Computed values

CaMgS2 [R-3m] | r2SCAN with spin-orbit coupling | linear spin-splitting coefficient at the conduction band minimum (r2SCAN) 0.00 eV Å | proportion of Rashba-type spin texture at the CB edge calculated with r²SCAN 0.00 % | valley splitting Δ_v of the valence band edge at the r²SCAN level 0.000 meV